Relaxed structures from a DFT study of interstitial O near the interface of amorphous ZrO2 on amorphous Al2O3

They can include metastable forms and reference structures, such as a clean host or a free molecule. Learned potentials proposed many of the starting structures, and made any amorphous part.

A periodic cell (Al52O159Zr40, charge -1, net moment 1 μB), relaxed in r2SCAN:
251
Lattice="11 0 0 0 11 0 0 0 23.5601" pbc="T T T"
O 0.714 4.505 0.135
Al 3.297 7.123 0.068
Zr 0.03 6.56 0.151
Zr 4.627 2.249 0.431
Zr 1.129 9.474 0.372
O 2.317 0.164 0.545
O 9.613 3.096 0.515
O 3.735 5.395 0.535
O 7.111 7.234 0.49
Zr 8.135 1.79 0.799
O 10.127 8.295 1.025
Zr 4.518 9.97 1.015
Zr 8.057 8.893 1.053
O 1.672 7.549 1.262
O 4.404 7.749 1.391
O 8.638 10.938 1.396
O 7.448 4.961 1.59
O 0.868 1.946 1.664
O 6.351 9.813 1.704
Zr 5.37 5.769 1.876
O 4.363 1.057 1.987
O 5.014 3.653 2.002
O 10.252 5.866 2.096
Zr 0.033 3.816 2.177
O 0.778 9.824 2.37
O 6.983 1.615 2.538
O 3.335 9.857 2.638
Zr 2.111 0.593 2.758
Zr 10.688 8.051 3.035
O 1.628 4.301 3.13
O 8.567 8.932 3.084
Zr 3.012 7.911 3.218
O 6.677 6.712 3.343
Zr 8.299 5.334 3.413
O 3.974 6.116 3.367
Zr 7.537 10.816 3.424
Zr 5.228 2.364 3.599
O 9.524 3.61 3.581
O 1.3 7.048 3.923
O 3.339 1.564 4.118
O 9.174 0.761 4.17
O 6.966 3.907 4.207
O 6.158 9.572 4.341
O 9.439 6.95 4.371
O 1.033 0.736 4.479
O 4.435 3.885 4.699
Zr 2.708 5.004 4.657
Zr 7.519 7.974 4.837
O 10.94 8.97 4.911
Zr 8.412 2.496 5.043
O 3.538 8.503 5.028
O 6.58 1.387 5.078
O 7.577 5.983 5.646
O 8.533 9.724 5.607
Zr 10.469 10.818 5.557
O 1.885 3.43 5.736
Zr 2.361 1.431 5.988
Zr 5.85 4.788 5.964
Zr 10.929 7.144 6.03
Zr 4.884 9.6 6.013
O 1.641 5.939 6.203
O 10.076 1.954 6.281
O 10.252 5.152 6.29
O 4.199 0.546 6.353
O 4.186 5.934 6.401
O 6.585 8.39 6.594
O 7.745 3.491 6.705
O 1.35 10.887 6.829
O 4.954 3.33 7.214
Zr 0.798 4.2 7.305
O 1.125 8.16 7.301
Zr 8.537 5.268 7.521
Zr 5.823 1.487 7.552
Zr 2.914 7.043 7.646
O 9.429 7.305 7.642
O 4.016 8.793 7.645
Zr 7.884 9.752 7.563
O 9.998 10.428 7.605
O 7.876 0.866 7.672
O 6.464 5.419 7.92
O 5.911 10.42 7.929
O 1.499 2.332 7.976
Zr 9.679 1.62 8.273
O 10.046 3.791 8.466
Zr 0.902 9.823 8.535
O 1.525 5.601 8.64
O 4.18 1.095 9.035
Zr 5.182 4.359 9.033
O 6.298 2.558 9.252
O 2.635 8.421 9.314
O 4.066 6.144 9.516
O 8.349 9.26 9.496
Zr 4.285 9.975 9.464
O 0.004 0.691 9.589
O 3.307 3.647 9.614
O 8.552 5.605 9.564
Zr 2.224 1.809 9.841
O 2.263 10.715 9.84
Zr 9.461 7.457 9.937
O 8.981 2.183 10.123
O 0.069 8.718 10.095
O 5.692 8.495 10.198
Zr 2.266 5.2 10.5
Zr 9.542 4.098 10.649
O 0.933 3.654 10.678
O 5.751 10.935 10.767
O 2.176 7.24 10.894
Zr 5.497 1.902 11.014
O 5.525 4.094 11.078
O 10.529 6.042 11.166
Zr 4.374 7.365 11.233
Zr 7.24 9.632 11.19
Zr 10.149 0.873 11.485
O 3.597 1.794 11.535
O 8.405 7.853 11.607
O 3.627 9.234 11.576
Zr 1.526 8.999 11.712
O 8.185 0.342 11.932
O 1.21 1.416 11.859
O 8.158 4.484 12.149
O 10.134 2.79 12.278
Al 6.432 4.853 12.308
O 3.275 5.751 12.315
O 6.104 6.594 12.265
Al 0.846 3.183 12.423
O 10.864 10.094 12.357
O 6.389 2.097 12.879
Al 10.74 6.29 12.921
Al 2.675 1.237 12.964
Al 7.515 7.364 13.13
O 1.062 7.484 13.186
O 6.93 9.113 13.179
O 0.643 4.791 13.265
Al 8.038 1.359 13.494
O 2.039 10.455 13.462
O 2.16 2.896 13.619
O 9.05 6.325 13.72
O 4.182 0.63 13.826
Al 2.695 6.544 13.844
O 9.758 0.778 13.861
O 6.555 4.618 14.065
Al 8.342 4.569 14.137
O 3.544 8.155 14.116
Al 0.244 10.689 14.089
Al 5.56 1.545 14.359
Al 3.541 9.998 14.431
O 8.576 2.838 14.455
O 6.964 0.484 14.708
O 4.332 5.854 14.738
Al 6.807 9.712 14.841
Al 1.472 4.07 14.886
O 6.729 7.316 14.921
O 0.789 1.187 15.119
Al 10.152 2.129 15.098
Al 4.877 7.52 15.202
Al 5.352 4.599 15.333
O 1.906 5.8 15.298
O 5.137 9.493 15.447
O 10.739 9.645 15.419
O 10.774 3.817 15.522
O 5.169 2.801 15.567
O 8.168 9.178 15.837
O 8.376 5.204 15.979
O 3.015 10.774 15.963
Al 8.156 7.3 16.082
Al 2.135 1.312 16.247
O 2.339 3.172 16.206
O 9.931 7.074 16.396
O 9.57 1.214 16.5
Al 9.273 10.41 16.549
Al 10.188 5.179 16.623
Al 0.008 8.447 16.691
O 4.275 7.381 16.872
Al 2.207 6.23 17.019
O 5.806 4.875 17.08
Al 4.311 10.283 17.174
Al 5.451 2.392 17.334
O 1.581 7.907 17.337
O 5.237 0.724 17.472
O 7.192 2.835 17.549
Al 7.595 4.643 17.513
O 0.658 5.493 17.562
O 7.318 7.151 17.678
Al 8.458 1.645 17.757
O 10.298 9.685 17.827
O 7.974 10.967 17.813
O 2.433 1.519 17.954
Al 2.486 3.362 17.987
Al 5.579 7.617 18.009
O 9.523 4.345 18.109
O 3.142 5.166 18.101
O 5.511 9.339 18.211
O 2.945 10.052 18.395
O 4.354 3.15 18.597
Al 4.856 4.969 18.647
Al 2.106 8.637 18.87
Al 6.863 10.215 18.906
O 1.109 3.525 19.149
Al 0.096 5.036 19.235
O 9.1 2.038 19.32
O 7.569 5.106 19.254
O 5.273 6.574 19.366
Al 7.983 6.941 19.447
Al 10.658 10.358 19.424
Al 2.65 0.481 19.454
O 9.717 6.817 19.643
O 7.649 8.828 19.697
O 0.821 0.607 19.757
Al 8.767 3.82 19.772
O 0.651 8.964 19.827
O 1.099 6.217 20.171
O 3.022 7.905 20.158
O 6.665 0.407 20.273
Al 0.953 2.282 20.396
O 2.705 1.979 20.48
O 5.304 4.422 20.453
Al 3.934 3.195 20.58
Al 10.981 7.531 20.591
O 9.414 10.768 20.57
Al 8.227 1.259 20.71
O 10.203 4.226 20.741
O 3.722 10.617 20.753
O 7.78 3.018 21.032
Al 2.671 6.297 20.996
Al 5.697 6.068 21.174
O 7.245 6.942 21.166
O 2.945 4.514 21.334
Al 5.242 0.281 21.438
Al 7.227 8.677 21.407
Al 3.943 8.861 21.375
O 5.03 2.21 21.581
O 5.64 9.349 21.697
Al 6.338 3.451 21.837
O 4.305 6.941 21.928
O 0.414 2.407 22.099
O 0.039 8.053 22.281
Al 9.504 10.618 22.324
O 8.44 1.003 22.476
Al 10.323 3.852 22.556
O 6.36 5.061 22.591
O 8.384 9.28 22.587
O 1.942 6.35 22.652
O 9.398 5.495 22.936
O 3.104 8.915 23.031
Al 2.473 4.541 23.11
O 0.047 10.95 23.057
O 5.095 0.356 23.21
O 2.746 2.774 23.428
Al 1.256 1.536 23.488
O 6.564 2.696 23.486
Al 7.735 5.681 23.52

A periodic cell (Al52O159Zr40, charge -1, net moment 1 μB), relaxed in r2SCAN:
251
Lattice="11 0 0 0 11 0 0 0 23.5601" pbc="T T T"
O 0.699 4.488 0.127
Al 3.27 7.124 0.071
Zr 0.025 6.54 0.163
Zr 4.619 2.225 0.41
Zr 1.105 9.444 0.371
O 9.593 3.079 0.501
O 3.725 5.39 0.526
O 7.082 7.223 0.501
O 2.303 0.126 0.569
Zr 8.119 1.757 0.807
Zr 4.47 9.968 1.044
O 10.102 8.264 1.055
Zr 8.033 8.889 1.066
O 1.699 7.548 1.215
O 4.379 7.758 1.402
O 8.61 10.902 1.375
O 0.826 1.916 1.645
O 7.433 4.95 1.597
O 6.307 9.804 1.741
Zr 5.35 5.751 1.85
O 4.33 1.037 1.977
O 4.991 3.627 1.978
Zr 10.976 3.783 2.148
O 10.225 5.84 2.108
O 0.75 9.798 2.377
O 6.944 1.575 2.534
O 3.334 9.846 2.74
Zr 2.048 0.569 2.762
O 1.614 4.273 3.03
Zr 10.653 8.024 3.072
O 8.471 8.911 3.111
Zr 3.023 7.893 3.247
O 3.946 6.094 3.333
O 6.631 6.688 3.341
Zr 8.26 5.312 3.428
Zr 7.415 10.762 3.46
Zr 5.168 2.33 3.567
O 9.474 3.576 3.568
O 1.315 7.057 3.767
O 9.097 0.712 4.123
O 3.26 1.566 4.093
O 6.905 3.869 4.194
O 9.378 6.936 4.391
O 5.992 9.52 4.407
O 0.951 0.759 4.462
Zr 2.623 4.959 4.586
O 4.356 3.82 4.668
Zr 7.412 7.922 4.86
Zr 8.349 2.448 5.003
O 10.883 8.931 4.956
O 6.528 1.332 5.054
O 3.386 8.331 5.294
Zr 10.395 10.829 5.516
O 7.508 5.926 5.637
O 8.416 9.697 5.606
O 1.76 3.456 5.695
Zr 5.784 4.699 5.938
Zr 2.311 1.477 5.974
O 1.466 6.01 6.039
O 4.17 5.933 6.143
Zr 4.803 9.567 6.131
Zr 10.719 7.172 6.162
O 4.148 0.509 6.284
O 9.948 1.871 6.264
O 10.133 5.159 6.322
O 6.469 8.314 6.631
O 7.647 3.397 6.7
O 1.287 10.934 6.789
O 4.831 3.29 7.207
Zr 2.915 7.134 7.183
Zr 0.761 4.263 7.359
O 1.065 8.167 7.389
Zr 5.757 1.469 7.524
Zr 8.436 5.178 7.534
O 9.225 7.39 7.605
Zr 7.821 9.669 7.579
O 9.924 10.416 7.561
O 7.775 0.79 7.738
O 6.375 5.336 7.897
O 3.769 8.829 7.927
O 5.823 10.364 7.872
O 1.542 2.396 7.964
O 2.422 5.345 8.197
Zr 9.552 1.602 8.284
O 9.955 3.684 8.409
Zr 0.762 9.903 8.472
O 4.043 1.026 8.893
O 0.431 5.827 8.851
Zr 5.077 4.306 9.081
O 6.204 2.514 9.233
O 10.982 0.72 9.54
O 8.403 9.267 9.49
O 8.581 5.576 9.553
Zr 4.339 10.045 9.58
O 4.301 6.103 9.711
Zr 2.308 1.809 9.792
O 2.22 10.469 9.821
O 3.277 3.61 9.861
Zr 9.523 7.426 9.912
O 0.073 8.745 10.053
O 8.957 2.195 10.174
O 5.77 8.547 10.239
Zr 2.145 5.483 10.262
O 2.312 7.502 10.37
O 5.937 0.018 10.571
Zr 9.642 4.11 10.636
O 0.859 3.842 10.653
Zr 5.664 1.922 11.124
O 5.65 4.042 11.115
O 10.524 6.109 11.23
Zr 7.318 9.632 11.183
Zr 4.479 7.314 11.276
Zr 10.199 0.916 11.488
O 3.768 1.54 11.48
O 3.686 9.238 11.517
O 8.465 7.864 11.595
Zr 1.576 9.012 11.602
O 1.334 1.505 11.736
O 8.236 0.36 11.968
O 8.276 4.489 12.194
O 3.167 5.909 12.21
O 10.242 2.792 12.287
Al 6.551 4.847 12.318
O 6.2 6.575 12.28
O 10.95 10.153 12.308
Al 0.95 3.276 12.357
Al 2.754 1.246 12.922
O 6.478 2.098 12.977
Al 10.773 6.323 12.958
Al 7.59 7.38 13.131
O 1.117 7.515 13.091
O 6.977 9.118 13.176
O 0.67 4.822 13.307
O 2.108 10.492 13.417
Al 8.112 1.333 13.552
O 2.245 2.927 13.562
O 9.094 6.372 13.766
Al 2.693 6.583 13.8
O 4.24 0.65 13.869
O 9.828 0.767 13.877
O 6.631 4.617 14.08
O 3.581 8.172 14.099
Al 0.322 10.691 14.07
Al 8.418 4.561 14.153
Al 5.627 1.52 14.435
Al 3.581 10.011 14.424
O 8.654 2.829 14.48
O 4.38 5.849 14.668
O 7.033 0.452 14.758
Al 1.529 4.087 14.867
O 6.765 7.34 14.928
Al 6.853 9.672 14.857
O 0.863 1.202 15.093
Al 10.233 2.13 15.105
Al 4.905 7.512 15.179
Al 5.396 4.606 15.316
O 1.959 5.832 15.287
O 5.171 9.486 15.449
O 10.815 9.642 15.402
O 10.841 3.817 15.541
O 5.219 2.812 15.584
O 8.237 9.164 15.837
O 8.434 5.204 15.986
O 3.039 10.756 15.962
Al 8.213 7.287 16.073
Al 2.197 1.318 16.231
O 2.401 3.18 16.185
O 9.99 7.07 16.402
O 9.64 1.212 16.51
Al 9.325 10.411 16.54
Al 10.249 5.18 16.631
Al 0.06 8.45 16.685
O 4.301 7.348 16.852
Al 2.273 6.245 17.013
O 5.844 4.881 17.072
Al 4.343 10.277 17.164
Al 5.494 2.395 17.343
O 1.625 7.913 17.344
O 5.272 0.723 17.439
O 7.239 2.836 17.547
Al 7.631 4.649 17.507
O 0.722 5.493 17.561
O 7.357 7.138 17.668
Al 8.505 1.644 17.75
O 10.345 9.684 17.819
O 8.016 10.965 17.807
O 2.47 1.525 17.942
Al 2.517 3.369 17.974
Al 5.611 7.603 17.988
O 9.575 4.358 18.122
O 3.185 5.161 18.102
O 5.545 9.328 18.189
O 2.979 10.051 18.395
O 4.394 3.143 18.602
Al 4.898 4.963 18.647
Al 2.129 8.643 18.878
Al 6.895 10.208 18.893
O 1.141 3.52 19.144
Al 0.132 5.03 19.226
O 7.595 5.097 19.249
O 9.124 2.039 19.324
Al 2.672 0.483 19.445
O 5.307 6.573 19.359
Al 8 6.935 19.447
Al 10.678 10.355 19.425
O 0.842 0.607 19.742
O 9.731 6.828 19.656
O 7.668 8.819 19.694
Al 8.795 3.82 19.773
O 0.674 8.966 19.843
O 1.116 6.219 20.167
O 3.044 7.896 20.156
O 6.68 0.404 20.259
Al 0.972 2.278 20.39
O 2.725 1.974 20.477
O 5.327 4.419 20.457
Al 3.956 3.188 20.574
Al 0 7.529 20.601
O 9.43 10.764 20.571
Al 8.241 1.257 20.707
O 10.229 4.229 20.742
O 3.734 10.613 20.752
O 7.807 3.021 21.042
Al 2.687 6.287 20.995
Al 5.705 6.065 21.181
O 7.258 6.929 21.169
O 2.963 4.501 21.333
Al 5.26 0.262 21.435
Al 7.24 8.665 21.401
Al 3.954 8.857 21.376
O 5.046 2.199 21.584
O 5.655 9.342 21.677
Al 6.355 3.444 21.842
O 4.31 6.934 21.932
O 0.412 2.389 22.089
O 0.043 8.048 22.3
Al 9.495 10.605 22.327
O 8.424 0.985 22.474
Al 10.317 3.838 22.545
O 6.359 5.051 22.602
O 1.933 6.326 22.64
O 8.388 9.258 22.591
O 9.391 5.488 22.942
O 3.105 8.917 23.023
Al 2.464 4.525 23.103
O 0.041 10.941 23.055
O 5.085 0.324 23.214
O 2.734 2.751 23.424
Al 1.241 1.507 23.48
O 6.563 2.679 23.49
Al 7.73 5.678 23.53

A periodic cell (Al52O159Zr40), relaxed in r2SCAN:
251
Lattice="11 0 0 0 11 0 0 0 23.5601" pbc="T T T"
Al 3.281 7.122 0.12
O 0.705 4.494 0.168
Zr 0.022 6.547 0.182
Zr 4.621 2.217 0.424
Zr 1.105 9.45 0.431
O 9.604 3.076 0.537
O 7.107 7.244 0.521
O 2.302 0.128 0.615
O 3.731 5.387 0.565
Zr 8.124 1.768 0.83
O 10.121 8.277 1.081
Zr 8.058 8.906 1.074
Zr 4.498 9.954 1.09
O 1.664 7.529 1.322
O 4.389 7.748 1.449
O 8.633 10.915 1.407
O 7.435 4.958 1.581
O 0.855 1.917 1.693
O 6.337 9.801 1.774
Zr 5.334 5.747 1.907
O 4.334 1.032 2.008
O 5.012 3.62 2.001
O 10.214 5.844 2.137
Zr 0.035 3.777 2.188
O 0.764 9.795 2.446
O 6.956 1.557 2.58
Zr 2.1 0.576 2.802
O 3.347 9.837 2.773
Zr 10.651 8.019 3.105
O 8.533 8.901 3.131
O 1.61 4.287 3.156
Zr 2.994 7.896 3.332
Zr 8.329 5.317 3.353
O 3.916 6.099 3.367
O 6.665 6.642 3.425
Zr 7.485 10.748 3.505
Zr 5.203 2.319 3.577
O 9.514 3.58 3.584
O 1.266 7.037 4.008
O 9.148 0.778 4.137
O 3.294 1.612 4.126
O 6.997 3.903 4.22
O 9.39 6.912 4.428
O 6.077 9.511 4.424
O 1.037 0.733 4.544
O 4.445 3.868 4.639
Zr 2.685 4.957 4.698
Zr 7.478 7.907 4.898
Zr 8.397 2.487 5.049
O 10.884 8.943 5.011
O 6.587 1.408 5.146
O 3.48 8.32 5.264
Zr 10.427 10.85 5.512
O 8.426 9.794 5.591
O 1.855 3.428 5.809
O 7.499 5.973 5.832
Zr 5.848 4.66 5.936
Zr 2.408 1.446 6.04
Zr 10.953 7.139 6.143
O 4.243 0.478 6.24
O 4.269 5.899 6.208
Zr 4.853 9.529 6.151
O 9.982 1.896 6.292
O 10.258 5.151 6.318
O 1.668 5.924 6.3
O 6.559 8.323 6.672
O 7.603 3.542 6.79
O 1.397 10.892 6.893
O 4.765 3.204 7.116
O 1.236 8.137 7.406
Zr 5.827 1.422 7.501
Zr 0.886 4.225 7.501
Zr 8.624 5.252 7.487
Zr 3.131 7 7.484
O 9.315 7.468 7.547
O 10 10.416 7.549
Zr 7.902 9.676 7.576
O 7.865 0.83 7.767
O 3.877 8.878 7.906
O 5.93 10.375 7.889
O 1.543 2.311 8.032
O 6.168 5.364 8.147
Zr 9.655 1.573 8.301
O 9.99 3.671 8.415
Zr 0.802 9.795 8.444
O 2.63 4.926 8.516
O 0.258 5.973 8.747
O 4.006 0.9 8.81
O 5.094 6.192 8.768
Zr 4.608 4.122 8.965
O 6.05 2.522 9.205
O 8.576 5.635 9.521
O 8.587 9.309 9.509
O 0.02 0.624 9.606
O 3.045 7.103 9.592
Zr 4.394 10.052 9.647
Zr 2.233 1.515 9.807
Zr 9.555 7.407 9.867
O 2.202 10.332 9.85
O 9.019 2.175 10.174
Zr 1.543 5.86 10.236
O 0.446 8.342 10.179
O 5.862 8.581 10.223
O 3.506 3.026 10.263
O 5.998 0.095 10.567
O 0.935 3.903 10.552
Zr 9.599 4.099 10.605
Zr 5.31 1.996 11.019
O 5.465 4.274 10.992
Zr 4.614 7.153 10.991
Zr 7.383 9.7 11.165
O 10.561 6.052 11.256
O 3.659 8.934 11.423
O 3.683 0.863 11.463
Zr 10.196 0.998 11.528
O 8.521 7.871 11.575
O 1.318 1.538 11.763
Zr 1.587 9.073 11.778
O 8.263 0.397 11.97
O 3.019 6.249 12.023
O 8.223 4.458 12.11
Al 6.51 4.826 12.229
O 6.226 6.584 12.202
O 10.311 2.919 12.251
Al 1.051 3.352 12.271
O 10.966 10.191 12.3
O 6.325 2.152 12.848
Al 2.72 1.205 12.938
Al 10.747 6.312 12.997
Al 7.583 7.396 13.085
O 1.028 7.565 13.098
O 7.015 9.149 13.139
O 0.793 4.884 13.259
Al 8.033 1.402 13.482
O 2.321 2.958 13.502
O 2.077 10.481 13.458
O 9.075 6.33 13.721
O 9.822 0.848 13.821
Al 2.702 6.637 13.776
O 4.142 0.722 13.987
O 6.59 4.655 14.011
Al 8.362 4.595 14.131
Al 0.28 10.746 14.097
O 3.474 8.238 14.183
Al 5.568 1.608 14.38
O 8.604 2.866 14.413
Al 3.553 10.039 14.507
O 4.362 5.911 14.553
O 6.976 0.526 14.676
Al 1.548 4.109 14.84
Al 6.835 9.743 14.806
O 6.756 7.354 14.885
O 0.851 1.248 15.074
Al 10.196 2.185 15.066
Al 4.883 7.574 15.151
Al 5.376 4.678 15.273
O 1.966 5.862 15.274
O 5.168 9.522 15.412
O 10.769 9.686 15.404
O 5.202 2.891 15.55
O 10.819 3.873 15.468
O 8.191 9.22 15.82
O 8.402 5.224 15.965
O 2.969 10.734 16.027
Al 8.173 7.342 16.068
Al 2.175 1.334 16.243
O 2.373 3.195 16.178
O 9.957 7.113 16.368
O 9.585 1.255 16.464
Al 9.287 10.448 16.548
Al 10.214 5.206 16.611
Al 0.035 8.488 16.69
O 4.318 7.371 16.825
O 5.817 4.934 17.045
Al 2.229 6.274 17.006
Al 4.309 10.32 17.211
Al 5.462 2.446 17.307
O 5.229 0.775 17.391
O 1.602 7.947 17.356
O 7.207 2.872 17.525
Al 7.603 4.678 17.495
O 0.679 5.529 17.55
Al 8.472 1.681 17.738
O 7.346 7.176 17.667
O 10.321 9.726 17.82
O 7.99 10.998 17.81
O 2.439 1.546 17.954
Al 2.5 3.393 17.974
Al 5.6 7.637 17.983
O 9.547 4.372 18.102
O 3.155 5.197 18.085
O 5.537 9.367 18.192
O 2.969 10.072 18.451
O 4.37 3.181 18.581
Al 4.867 5 18.631
Al 2.106 8.661 18.907
Al 6.898 10.221 18.913
O 1.125 3.556 19.142
Al 0.106 5.061 19.228
O 7.576 5.118 19.242
O 9.091 2.056 19.315
O 5.29 6.605 19.356
Al 10.661 10.385 19.434
Al 2.643 0.512 19.479
Al 7.988 6.947 19.451
O 9.723 6.818 19.659
O 7.666 8.831 19.706
O 0.817 0.641 19.767
Al 8.774 3.834 19.77
O 0.637 8.982 19.85
O 1.1 6.228 20.195
O 3.011 7.919 20.197
O 6.664 0.414 20.278
Al 0.949 2.324 20.404
O 2.707 2.012 20.483
O 5.302 4.441 20.451
Al 3.942 3.218 20.588
Al 10.98 7.54 20.616
O 9.414 10.788 20.582
Al 8.226 1.276 20.717
O 10.218 4.212 20.748
O 3.701 10.636 20.806
O 7.786 3.036 21.043
Al 2.666 6.306 21.035
Al 5.688 6.082 21.18
O 7.248 6.943 21.18
O 2.947 4.52 21.367
Al 7.231 8.68 21.417
Al 3.931 8.872 21.416
Al 5.244 0.269 21.459
O 5.026 2.218 21.607
O 5.641 9.35 21.689
Al 6.342 3.455 21.857
O 4.298 6.945 21.956
O 0.416 2.4 22.121
O 0.034 8.043 22.32
Al 9.502 10.628 22.337
O 8.434 1.011 22.492
Al 10.312 3.838 22.572
O 6.346 5.065 22.599
O 8.388 9.281 22.601
O 1.933 6.344 22.694
O 9.393 5.487 22.958
Al 2.466 4.529 23.136
O 3.095 8.909 23.084
O 0.048 10.938 23.087
O 5.087 0.321 23.243
Al 1.244 1.507 23.51
O 6.562 2.686 23.507
O 2.736 2.754 23.456
Al 7.718 5.699 23.513
